DFT results

PBE run on L12 Fe3Ni finished: net moment = 2.07 μB per atom